Simulation summary

The (11-20) surface of La3Bi2Te in P-3m1 (9.2 Å film) was studied in DFT (r2SCAN), where its average nearest-neighbor distance ⟨d<sub>NN</sub>⟩ equals 3.217 Å, its extent of the slab's atomic coordinates along the surface normal equals 7.290 Å and its minimum interatomic distance equals 3.149 Å.

Within r2SCAN+D3(BJ), a sheet of In<sub>3</sub>Ga<sub>5</sub>Se<sub>4</sub>S<sub>4</sub> in Pm (1 layer) is found to have an average nearest-neighbor distance ⟨d<sub>NN</sub>⟩ of 2.416 Å, an out-of-plane distance between the outermost atoms of 5.322 Å, a lattice parameter along the a axis of 3.757 Å and a b-axis lattice constant of 13.06 Å.